Within r2SCAN+rVV10, AuInS2 [I-42m, #121] is found to have a bulk over shear modulus of 3.27, a longitudinal sound speed of 2.53 km/s, a transverse sound speed of 1.18 km/s, a mean sound speed of 1.33 km/s, a Debye temperature of 135 K and a minimum lattice thermal conductivity of 0.32 W/(m K).

SrPt2GaGe [P4/nmm, #129] was studied in DFT (r2SCAN), where its permittivity at 633 nm (ε1) equals -9.3 and its permittivity at 633 nm (ε2) equals 10.